Computed values

Calculations on a (010)-oriented surface of Pb5SSe2Te2 [R3m] (8.8 Å thick film) with PET-OMAD-S (machine-learned potential) yield a surface formation energy of 0.32 J m⁻².
Calculations on a (11-20)-oriented surface of N2TiZr [P-6m2] (4.6 Å thick film) with PET-OMat-S (machine-learned potential) yield a surface formation energy of 2.10 J m⁻².
With r2SCAN+D3(BJ), we obtain for a (001)-oriented surface of Al2Ga2GeO8 [C2/m] (15.2 Å thick film) a VBM depth below vacuum of 6.99 eV.
Calculations on NbO8V2W [Imm2] with r²SCAN yield a net spin moment of 0.41 Bohr magnetons per atom.